{"formula": "Ag2AuMg3Pd6", "sg": "#12", "case": "biaxial ε_∥ = +1.6%, (001) plane", "xc": "DFT-r2SCAN", "volume [Å³ per atom]": 16.1}